Computed values

1. isolated Zn(ads) at step B (triangular microfacet) of Cu(111): transition-state theory on r²SCAN+rVV10 (remark: this method missed its lab check on barriers; the prefactor is assumed, and may be tenfold off) rate per path of descending the step by exchange (25 °C) 5e+08 s⁻¹, rate per path of descending the step by exchange (100 °C) 2.5e+09 s⁻¹, rate per path of descending the step by exchange (250 °C) 1.6e+10 s⁻¹, rate per path of descending the step by exchange (400 °C) 4.5e+10 s⁻¹
2. Sn/Rh(100), single adatom at a close-packed step: transition-state theory on RPBE with PBEsol's prefactor (remark: the same calculation in r2SCAN+rVV10 missed its lab check on barriers; the prefactor is assumed, and may be tenfold off) rate per path of descending the step by exchange (25 °C) 1.2e-08 s⁻¹, rate per path of descending the step by exchange (100 °C) 0.00015 s⁻¹, rate per path of descending the step by exchange (250 °C) 6.9 s⁻¹, rate per path of descending the step by exchange (400 °C) 2700 s⁻¹
3. single iron adatom at an A-type step, with its square microfacet, on Ag(111): transition-state theory on r²SCAN+rVV10 (remark: this method missed its lab check on barriers; the prefactor is assumed, and may be tenfold off) rate per path of descending the step by exchange (25 °C) 2.2e+08 s⁻¹, rate per path of descending the step by exchange (100 °C) 1.4e+09 s⁻¹, rate per path of descending the step by exchange (250 °C) 1.1e+10 s⁻¹, rate per path of descending the step by exchange (400 °C) 3.6e+10 s⁻¹